Q: What does r²SCAN+D3(BJ)-ATM give for Ga8Se5S3 (P3m1, no. 156)?
A: The mean electron effective mass is 0.23 electron masses.

Q: What does PBE+D3 give for hexagonal lutetium disilicide (+0.5% biaxial strain in the (0001) plane)?
A: The calculated band gap is 0.00 eV.

Task: estimate the PBE+D3(BJ) result for Nb3VSe4Te4 (P3m1, no. 156).
Answer: net magnetic moment 0.07 μB per atom

Task: estimate the DFT (PBE) result for InAl2N3 (P3m1, no. 156) (+2% uniaxial strain along [11-20]).
Answer: mean transverse strain -0.518 %

Q: What does MACE-MPA-0 (machine-learned potential) give for Ta3Nb3C4 (P3m1, no. 156)?
A: The volume is 13.3 Å³ per atom.

Q: What does DFT (PBE) give for thortveitite (scandium disilicate) (C2/m, no. 12)?
A: The mean electron effective mass is 2.06 electron masses.

Task: estimate the DFT (PBE) result for a sheet of NbSSe.
Answer: lowest optical phonon at the zone centre (negative if imaginary) 148.8 cm⁻¹

When unstrained AlAs (F-43m) is measured, the smallest direct gap is 3.02 eV.
Q: What does GW (G0W0 from PBEsol) give for zinc-blende AlAs (F-43m) (-1.6% biaxial strain in the (110) plane)?
A: The calculated smallest direct gap is 2.994 eV.